Computed values

r²SCAN gives CuLi<sub>2</sub>F<sub>4</sub> [P2<sub>1</sub>/c] a density of 3.812 g/cm³, a mean distance to the nearest neighbour of 1.917 Å, a lattice constant a of 2.933 Å, a lattice constant b of 9.289 Å, a lattice constant c of 5.376 Å and a β of the conventional cell of 114.1 °.